DFT results

| crystal | space group | system | functional | remark | defect formation enthalpy ΔHf [eV] |
|---|---|---|---|---|---|
| Mg10InAs | Amm2 | neutral As-on-Mg antisite (site 3 of 7), 36-atom cell, from the pure elements | DFT (PBEsol) | - | -0.65 |
| Heusler InAu2Lu | - | neutral antisite Lu on the In sublattice (Lu_In), 32-atom cell, μi = μi(pure element) | MACE-MPA-0 (machine-learned potential) | - | -0.68 |
| LiB2C4 | Cmmm, No. 65 | neutral B-site vacancy (V_B), 28-atom cell, μi = μi(pure element) | DFT (PBE) | - | 3.08 |
| Al6WTi | P4/mmm, No. 123 | neutral antisite Ti on the W sublattice (Ti_W), 32-atom cell, μi = μi(pure element) | revPBE | doubtful: it includes the strain energy of another functional's geometry | -1.24 |
| zinc-blende Si0.5Ge0.5 | F-43m, No. 216 | neutral interstitial Li atom (Li_i), supercell size: 54 atoms, chemical potential limit: Si-rich | AM05 | doubtful: it includes the strain energy of another functional's geometry | 0.39 |
| ordered W0.5Mo0.5Se2 | P-6m2, No. 187 | neutral antisite W on the Se sublattice (W_Se) (next to 3 Mo), 24-atom cell, μi = μi(pure element) | r2SCAN meta-GGA | doubtful: it includes the strain energy of another functional's geometry | 6.06 |
| ZnLi2OSe | P4/mmm, No. 123 | neutral antisite Se on the Zn sublattice (Se_Zn), 40-atom cell, μi = μi(pure element) | DFT (PBE) | - | 2.65 |
| BiSb3Se2Te4 | P1, No. 1 | neutral antisite Bi on the Sb sublattice (Bi_Sb) (site 2 of 3), 30-atom cell, μi = μi(pure element) | r²SCAN+rVV10 | doubtful: it includes the strain energy of another functional's geometry | -0.29 |
| gallium(III) arsenide | R-3m, No. 166 | neutral antisite Ga on the As sublattice (Ga_As), supercell size: 28 atoms, chemical potential limit: As-rich | DFT-LDA | doubtful: it includes the strain energy of another functional's geometry | 1.58 |
| rock-salt scandium mononitride | Fm-3m, No. 225 | neutral Sc-site vacancy (V_Sc), supercell size: 32 atoms, chemical potential limit: N-rich | DFT-LDA | doubtful: it includes the strain energy of another functional's geometry | 5.31 |
| cubic Laves phase Ru2La | - | neutral La-site vacancy (V_La), supercell size: 24 atoms, chemical potential limit: Ru-rich | DFT-LDA | - | 3.80 |
| CdP2 | Pna21 | neutral Cd vacancy, 24-atom cell, P-rich | SCAN | doubtful: it includes the strain energy of another functional's geometry | 2.46 |